DFT results

| Crystal | Symmetry | System | Theory | Remark | Ionization potential (IP) [eV] |
|---|---|---|---|---|---|
| magnesium metagermanate ilmenite | - | (10-11) facet, d_slab = 16.4 Å | DFT-HSE06 | - | 7.04 |
| RaAg2SnS4 | I222 | (010) facet, d_slab = 14.5 Å | SCAN+rVV10 | - | 5.64 |
| SnGeSeTe | Cc | (010) facet, d_slab = 12.6 Å | N12 | - | 4.37 |
| indium(III) telluride (In2Te3) | R-3c | (0001) facet, d_slab = 10.0 Å | DFT-HSE06 | doubtful: this k-mesh is coarse for a metal | 5.89 |
| GaAlP2 | P2/m | (001) facet, d_slab = 19.4 Å | TASK | - | 4.83 |
| ZrSnS4 | P21/m | two-dimensional crystal, 1 layer thick | DFT (LDA) | - | 6.70 |
| Hf2Pt2S3Se5 | - | Te on the S site (site 1 of 3) in a sheet, substitution level 1/9 | BEEF-vdW | - | 5.89 |
| Al4NP3 | R3m | (11-20) surface, 7.4 Å film | HISS | - | 6.46 |
| In3GaSe3S | - | two-dimensional crystal | DFT (LDA) | - | 6.19 |
| anatase-type ZrO2 | I41/amd | (110) surface, 7.1 Å film | HSE06@PBE | - | 7.11 |
| CuBO2 | I-42d | (110) surface, 6.1 Å film | r2SCAN+D3(BJ)-ATM | - | 5.26 |
| ZrTeS4 | P2/m | two-dimensional crystal, thickness of 2 layers | EV93 | - | 5.62 |